| crystal | system | functional | remark | result |
|---|---|---|---|---|
| amorphous HfO2 with 6.7 OH per nm² | (cyclopentadienyl)tris(dimethylamido)hafnium adsorbed on a full inhibitor layer of octylphosphonic acid (bound by OctPO3H2 + OH* → PC8H17O3* + H* + H2O; 5.0 per nm²), less one molecule per cell,, 1.19 nm² cell, gas at 10 Pa | transition-state theory on rev-vdW-DF2//r²SCAN+rVV10 | not checked against measurements; one patch of a glass that a learned potential made; the reference layer relaxed to a lower form; with estimated vibrations | log10 of the equilibrium fractional coverage by the intact molecule, ignoring reactions (250 °C) -9.1 |
| Cu (111), bare | reaction [C2H4S2]H* + HfCl4 → [C2H4S2]HfCl3* + HCl at a full inhibitor layer of 1,2-ethanedithiol (bound by ethanedithiol → C2H5S2* + ½ H2; 6.1 per nm²), slab cell with a surface area of 1.48 nm² | r²SCAN+rVV10 | not checked against measurements | reaction energy (from the separated reactants to the adsorbed products) -0.07 eV |
| amorphous SiO2 with 4.1 OH per nm² | bis(ethylcyclopentadienyl)ruthenium adsorbed on a full inhibitor layer of phenol (bound by phenol + OH* → C6H5O* + H2O; 4.1 per nm²), less one molecule per cell,, 1.45 nm² cell | transition-state theory on rev-vdW-DF2//r²SCAN+rVV10 | not checked against measurements; one patch of a glass that a learned potential made; the slab has a lower form; with estimated vibrations | Arrhenius activation energy of molecular desorption (250 °C) 0.66 eV; log10 of the rate constant of molecular desorption in s⁻¹ (150 °C) 10.4; log10 of the rate constant of molecular desorption in s⁻¹ (250 °C) 11.9; log10 of the rate constant of molecular desorption in s⁻¹ (350 °C) 12.9 |
| bare TaN(100) (cubic, distorted) | reaction HfCp(OMe)3 → C8H13HfO3* + H* (by C-H scission, on the surface's metal atoms; HfCp(OMe)3 = (cyclopentadienyl)trimethoxohafnium), 1.54 nm² surface unit cell, gas-phase pressure of 10 Pa | transition-state theory on optB88-vdW//r²SCAN+rVV10 | r2SCAN+rVV10 missed its lab check on sticking probabilities; a structure isn't fully relaxed; its electronic state is in doubt; the ideal slab's distortion is peculiar to this cell; with estimated vibrations | Arrhenius activation energy of the reaction from the adsorbed state (250 °C) 1.30 eV; log10 of the rate constant of the reaction from the adsorbed state in s⁻¹ (250 °C) 0.3; log10 of the reverse rate constant in s⁻¹ (250 °C) -1.3; log10 of the reaction probability per collision (250 °C) 0.0 |
| Ru (0001), bare | reaction Ru(tmm)(CO)3 → Ru(tmm)(CO)2* + CO* (Ru(tmm)(CO)3 = tricarbonyl(trimethylenemethane)ruthenium) at a full inhibitor layer of (dimethylamino)dimethyl(octyl)silane (bound by SiMe2(nOct)(NMe2) → SiC12H28N* + ½ H2; 1.9 per nm²), less one molecule per cell,, 1.57 nm² surface unit cell, gas-phase pressure of 10 Pa | transition-state theory on r²SCAN+rVV10 | not checked against measurements; from a constrained structure, not a true saddle; the rate leaves out the wait in a deeper state, so may be far too fast; the reference layer relaxed to a lower form; the top may be a constrained point on the way into the layer; with estimated vibrations | log10 of the net rate per site in s⁻¹, ignoring competing reactions (150 °C) 4.1; log10 of the net rate per site in s⁻¹, ignoring competing reactions (250 °C) 3.5; log10 of the net rate per site in s⁻¹, ignoring competing reactions (350 °C) 2.9 |
| bare amorphous Al2O3 | reaction Ru(tmm)(CO)3 → Ru(tmm)(CO)2* + CO (Ru(tmm)(CO)3 = tricarbonyl(trimethylenemethane)ruthenium), 1.11 nm² cell | rev-vdW-DF2//r²SCAN+rVV10 | this method missed its lab check on desorption; one patch of a glass that a learned potential made | desorption energy of the gaseous product 0.18 eV |
| TiN(100) (clean surface) | reaction Mo(CO)6 → Mo(CO)5* + CO* at a full inhibitor layer of acetylacetone (enol) (bound by Hacac → C5H7O2* + ½ H2; 3.4 per nm²), 1.78 nm² surface unit cell, gas-phase pressure of 10 Pa | transition-state theory on optB88-vdW//r²SCAN+rVV10 | not checked against measurements; its electronic state is in doubt; the product can fall back, so it assumes a further step that takes 1 s; with estimated vibrations | log10 of the net rate per site in s⁻¹, ignoring competing reactions (150 °C) -26.8; log10 of the net rate per site in s⁻¹, ignoring competing reactions (250 °C) -24.7; log10 of the net rate per site in s⁻¹, ignoring competing reactions (350 °C) -23.2 |
| OH-terminated hexagonal La2O3(0001) at a coverage of 10.0 OH nm⁻² | reaction MoO2Cl2 → MoO2Cl* + Cl* at a full inhibitor layer of aniline (bound by aniline + OH* → C6H6N* + H2O; 3.3 per nm²), 1.20 nm² surface unit cell, gas-phase pressure of 10 Pa | transition-state theory on rev-vdW-DF2//r²SCAN+rVV10 | not checked against measurements; from a constrained structure, not a true saddle; the constraint may raise the top; the slab has a lower form; the surface has many forms, and lower ones may exist; with estimated vibrations | log10 of the rate constant of the reaction from the adsorbed state in s⁻¹ (400 °C) 5.1 |